Computed values

ordered MoS1.5Se0.5 (Pmc21), 2D sheet, 2L; r2SCAN+D3(BJ); energy of cleavage: 0.5 J/m2
TlHCl2 (P21/m), sheet, 1 layer; r2SCAN+rVV10; energy of cleavage: 0.1 J/m2
Ni3RhSe8 (P-3m1), 2D sheet, 1L; r2SCAN+D3(BJ); energy of cleavage: 0.7 J/m2
MnTeMoO6 (P21212), 2D sheet, 2L; rVV10 (remark: not the ground state); energy of cleavage: 0.6 J/m2